Calculated properties

Crystal & Space group & System & Theory & Remark & Result \\
\hline
Hg₈SeTe₇ & No. 111 & - & DFT (r2SCAN) & - & unit-cell parameter a 6.536 Å; c lattice constant 13.01 Å \\
Sr₂ScNbO₆ & No. 14 & Cl_O center (site 2 of 3), sublattice concentration 1/24 & DFT (r2SCAN) & doubtful: the cells may differ in a second way, such as a distortion that only some of them made, so their differences needn't come from the stated change & unit-cell parameter a 5.792 Å; lattice parameter b 5.774 Å; c lattice constant 9.966 Å; ⟨dNN⟩ (dopant site, 2-fold coordination) 2.428 Å; relative change in mean atomic volume 2.883 % \\
Cd5Zn3S3Se5 & P3m1 & - & DFT (r2SCAN) & - & unit-cell parameter a 4.114 Å; c lattice constant 27.49 Å \\
L12 AuCu3 & Pm-3m & Si substituting for Au, 1 in 8 & DFT (PBEsol) & - & unit-cell parameter a 3.700 Å; ⟨dNN⟩ (dopant site, 12-fold coordination) 2.557 Å; relative change in mean atomic volume -1.183 % \\